| formula | space group | method | remark | result |
|---|---|---|---|---|
| tetragonal IrCoAl₂ | P4/mmm | DFT-LDA | - | average DOS within approximately ±0.2 eV of the Fermi level 0.372 states/eV per atom; average band velocity magnitude at E_F 3.396 10⁵ m/s; maximum local spin moment 0.000 Bohr magnetons |
| monoclinic Ti₂NbWCo₄Al₄ | Cm | SevenNet-l3i5 (machine-learned potential) | - | formation energy -0.4 eV atom⁻¹ |
| trigonal MnCo₃Ga₂ | P3̄m1 | r²SCAN | - | magnetization M 0.8 μ_B/atom |
| monoclinic Cu₃AsCl₃ | Pm | GGA-PBEsol | without LO-TO splitting | highest phonon wavenumber at q = 0 (without LO–TO splitting) 301 cm⁻¹ |
| hexagonal FeAl₆Ge₂ | P6̄2m | GGA-PBEsol | without LO-TO splitting | highest phonon wavenumber at q = 0 (without LO–TO splitting) 329 cm⁻¹ |
| monoclinic ordered NaSn₁.₅Ge₀.₅Te₃ | C2/m | SOGGA | - | average DOS within approximately ±0.4 eV of the Fermi level 0.401 states/eV per atom |
| Li2CaGeSe4 | I-42m | PET-OMat-S (machine-learned potential) | - | lowest ω_opt(Γ) (< 0 if imaginary) 76.17 cm⁻¹ |
| Pb3Zn3Se5Te | P3m1 | DFT-LDA | - | atomic volume 29 Å3/atom |
| triclinic C₄H₆Cl₁₀Sn₄ | P1̄ | GW (G₀W₀@PBE) | - | calculated lowest direct bandgap 4.985 eV |
| Sr3Ni2O5 | Cmmm | SevenNet-l3i5 (machine-learned potential) | doubtful: it relaxed to a cell whose proportions differ from the given one's by over 8%; without LO-TO splitting | highest phonon wavenumber at q = 0 (without LO–TO splitting) 428 cm⁻¹ |
| tetragonal RhCo₂Ru₂Al₅ | P4/mmm | GGA-PBEsol | - | second-order elastic constant C44 131.3 GPa; isotropic Poisson ratio (VRH) 0.261; v_L (polycrystal) 6.977 km/s; transverse sound velocity v_t of the polycrystalline aggregate 3.968 km/s; θ_D from elastic constants 566.6 K |
| SrYFe2O5 | P4/mmm | DFT-LDA | - | average DOS within approximately ±0.2 eV of the Fermi level 0.493 states/eV per atom; spin polarization near E_F -32.49 %; maximum local spin moment 2.846 Bohr magnetons |